DFT results

HSE06 predicts that a Ga vacancy in monoclinic gallia (remark: the host may rearrange around v_Ga(-2); v_Ga can rearrange into a lower defect) has an E(−/2−) - E_VBM of 2.06 eV, an E_CBM - E(−/2−) of 2.12 eV, an E(2−/3−) - E_VBM of 2.13 eV and an E_CBM - E(2−/3−) of 2.05 eV.
r2SCAN with HSE06 band edges gives Zn on Ca's site in CaZn2As2 [P-3m1] a zero-phonon line for hole capture in charge state -1 of 0.88 eV, a lattice reorganization energy λ (h⁺ capture, initial q = -1) of 0.34 eV, an average vibrational quantum for hole capture by a center of charge -1 of 8 meV, a HR factor S, lower limit (h⁺ capture, charge state -1) of 41.7, a crossing-point barrier for nonradiative multiphonon hole capture by the center in charge state -1 of 0.22 eV and a vertical emission energy for radiative hole capture by the -1 state of 0.54 eV.
r2SCAN+rVV10 with HSE06 band edges gives a N vacancy in C14H14N12O6Zn [P-1, #2] (2i, frac. coords. 0.0 0.1 0.24, atomic μ fixed by the host's decomposition phases) (remark: further charges may be stable) a formation energy in the +1 charge state with the Fermi level at the valence band maximum of 2.29 eV, a formation energy in the 0 charge state with the Fermi level at the valence band maximum of 1.36 eV and a formation energy in the -1 charge state with the Fermi level at the valence band maximum of 4.17 eV.
r2SCAN+rVV10 gives the (10-10) potassium phosphide surface [P63/mmc, #194] (top layer a half-occupied layer of K, then K2P) a mean tensile surface stress (τ11 + τ22)/2 of 0.6 N/m.
HSE06 gives interstitial H in MgZn3S4 [P-43m] an E(+/−) - E_VBM of 2.33 eV and an E_CBM - E(+/−) of 1.24 eV.
r²SCAN predicts that the (011) LiSr2Si3 surface [Fddd, #70] (top layer LiSi, then 2 Sr) has a mean tensile surface stress (τ11 + τ22)/2 of 0.4 N/m.
r2SCAN with HSE06 band edges predicts that an Al atom occupying a Hf lattice site in Ba3HfF10 [Cmcm, #63] (remark: further charges may be stable) has an unpaired electron count at charge 0 of 1 and an unpaired electron count at charge -1 of 0.00.
r²SCAN predicts that the (001) lithium titanyl phosphate surface [Pnma, #62] (top layer a half-occupied layer of O, then Ti, O, P, O, Li2O2, O, P, O, Ti and 4 O) has a mean tensile surface stress (τ11 + τ22)/2 of 1.1 N/m.
r2SCAN+rVV10 with HSE06 band edges gives an As self-interstitial in zinc metaarsenite [P21/c, #14] a zero-phonon line for hole capture in charge state 0 of 2.51 eV, a lattice reorganization energy λ (h⁺ capture, initial q = 0) of 1.73 eV, an average vibrational quantum for hole capture by a center of charge 0 of 26 meV, a crossing-point barrier for nonradiative multiphonon hole capture by the center in charge state 0 of 0.09 eV, a vertical emission energy for radiative hole capture by the 0 state of 0.78 eV and a full width at half maximum of the emission band at 300 K for hole capture at charge 0 of 0.73 eV.
HSE06 predicts that a Se vacancy in BaSrCu2Se2F2 [P4mm, #99] (Wyckoff site 1a, x = 0, y = 0, z = 0.5) has an E(2+/0) - E_VBM of 0.54 eV, an E_CBM - E(2+/0) of 1.99 eV, an E(0/−) - E_VBM of 2.38 eV, an E_CBM - E(0/−) of 0.15 eV, an E(−/2−) - E_VBM of 2.48 eV and an E_CBM - E(−/2−) of 0.05 eV.
r2SCAN+rVV10 with HSE06 band edges predicts that a Cl atom occupying a S lattice site in zirconium(IV) sulfide [P63mc, #186] (under growth conditions most conducive to the defect, on the 2a site at (0, 0, 0.12)) has an E_form (EF at midgap) of -0.34 eV.
HSE06 gives the (103) surface of ZrS [I41md] (ending in Zr over ZrS, from the bulk band edges) an electron affinity (EA) of 3.47 eV.
r2SCAN+rVV10 with HSE06 band edges gives H at an interstitial site in Ga2TeSe2 [I41md, #109] (in the growth regime where the defect forms most readily) a formation energy in the +1 charge state with the Fermi level at the valence band maximum of 0.49 eV and a formation energy in the -1 charge state with the Fermi level at the valence band maximum of 3.47 eV.
HSE06 predicts that the (0001) BaMg5Bi4 surface [P-3m1, #164] (top layer a half-occupied layer of Mg, then Bi, from the bulk band edges) has an ionisation energy of 4.18 eV.
r²SCAN gives the (01-12) surface of CuSi64 [R-3m] (ending in 16 Si over 16 Si and Cu) an E_vac − EF of 4.85 eV.
r2SCAN with HSE06 band edges gives an As atom occupying a Si lattice site in hexagonal chromium disilicide an unpaired electron count at charge +1 of 0.00 and an unpaired electron count at charge 0 of 1.
r²SCAN predicts that the (001) surface of Y3Ag4Sn4 [Immm] (ending in half a plane of Y over 2 Ag) has an E_vac − EF of 3.63 eV.
HSE06 gives a Cl atom occupying a Te lattice site neighboring a Na atom occupying a Cd lattice site in cadmium telluride a magnetic moment (q = 0) of 0 μB.
r2SCAN+rVV10 with HSE06 band edges predicts that an In atom occupying a Cd lattice site in CdZn4Te4Se [Imm2, #44] has an unpaired electron count at charge +1 of 0.00, an unpaired electron count at charge 0 of 1 and an unpaired electron count at charge -1 of 0.00.
r2SCAN+rVV10 gives an isolated Al impurity in CdI2-type palladium ditelluride (remark: it replaces Pd; with a chemical potential of -1.05 eV for the replaced atom) an E_sol relative to the pure solute element of -1.06 eV.
r²SCAN predicts that the (110) NbWB3 surface [Cmcm, #63] (top layer Nb, then W) has a surface energy of 3.40 J/m².
r2SCAN with HSE06 band edges gives Ga vacancy in Cu2Ga2SeS3 [C2] (remark: further charges may be stable) an E(0/−) - E_VBM of 0.26 eV, an E_CBM - E(0/−) of 1.68 eV, an E(−/2−) - E_VBM of 0.45 eV, an E_CBM - E(−/2−) of 1.48 eV, an E(2−/3−) - E_VBM of 0.86 eV and an E_CBM - E(2−/3−) of 1.07 eV.
r²SCAN gives the (11-20) CdAl4As4S surface [R3m, #160] (top layer CdAl4As4S, then CdAl4As4S) an outward relaxation of surface Cd atoms relative to the slab center of -0.32 Å, an outward relaxation of surface Al atoms relative to the slab center of -0.49 Å, an outward relaxation of surface As atoms relative to the slab center of 0.20 Å and an outward relaxation of surface S atoms relative to the slab center of 0.20 Å.
r2SCAN with HSE06 band edges gives a Cr atom occupying an Al lattice site in topaz-type Al2GeO4F2 (remark: further charges may be stable) an unpaired electron count at charge +2 of 1, an unpaired electron count at charge +1 of 2, an unpaired electron count at charge 0 of 3 and an unpaired electron count at charge -1 of 4.